crystal & space group & theory & result \\
\hline
Ag3B6O10I & Pnma & DFT (r2SCAN) & number of electrons in occupied 5p states per I atom 5.2; I 5p-band center vs. VBM (occupied states) -1.88 eV \\
La$_3$Au$_2$Ga$_3$ intermetallic & Cmcm, #63 & DFT (r2SCAN) & Im ε$_{inter}$ at ħω = 3 eV 8.2; Im ε$_{inter}$ at ħω = 5 eV 8.8 \\
Ba3Ag2Si4 & C2/m & DFT (r2SCAN) & EFG tensor eigenvalue V$_{zz}$ for Ag 15.3 ×10²¹ V/m²; Ag-site field-gradient asymmetry parameter 0.45 \\
C$_{12}$H$_{24}$Cl$_2$CuMn$_2$N$_4$O$_8$ & P$\bar{1}$, #2 & r2SCAN+rVV10 & number of electrons in occupied 3p states per Cl atom 5.7; Cl 3p-band center vs. VBM (occupied states) -3.24 eV \\
calcium nickel indium antimonide Ca$_2$Ni$_4$InSb$_3$ & P$\bar{4}$m2, #115 & DFT (r2SCAN) & d$_{NN}$(Ni–Sb) 2.48 Å; d$_{NN}$(Ni–In) 2.57 Å; d$_{NN}$(Ca–Sb) 3.28 Å \\
C$_{16}$H$_{14}$O$_7$ & P$\bar{1}$, #2 & r2SCAN+rVV10 & m*$_{DOS}$ (electrons) 11 m0; CB effective density of states at 300 K 9.6e+20 cm⁻³; energy offset of the second conduction band from the first 0.06 eV; effective mass (holes) 12 m0; m$_{dh}$* 11 m0; effective density of states in the valence band at 300 K 8.9e+20 cm⁻³ \\
Sr3Ca3Au4 & Amm2 & DFT (r2SCAN) & 450 nm reflectance 62 %; 550 nm reflectance 68 %; 633 nm reflectance 69 %; 650 nm reflectance 69 % \\
MoRh$_5$In$_4$ intermetallic & P4/mmm, #123 & DFT (r2SCAN) & average Bader volume of Mo 14.2 Å^3; average Bader volume of Rh 17.4 Å^3; average Bader volume of In 14.8 Å^3 \\
Ca$_2$Pd$_2$Al$_3$ intermetallic & C2/m, #12 & DFT (r2SCAN) & C$_{11}$ 86.9 GPa; C$_{12}$ 41.1 GPa; C$_{13}$ 33.1 GPa; C$_{22}$ 142 GPa; C$_{23}$ 66.5 GPa; C$_{33}$ 146 GPa \\
Cu3Au-type MnPt$_3$ & - & DFT (r2SCAN) & d$_{NN}$(Mn–Pt) 2.76 Å \\
C1 Cl2 O2 & C2/m, #12 & r2SCAN+rVV10 & ΔE$_{hull}$ 27 meV atom⁻¹; crystal binding energy relative to isolated atoms 4.09 eV/atom; volumetric mass density 1.97 g/cm3 \\
Ba1 Cl1 F1 Mn1 O4 P1 & P2$_1$/c, #14 & r2SCAN+U & incompressibility 82 GPa \\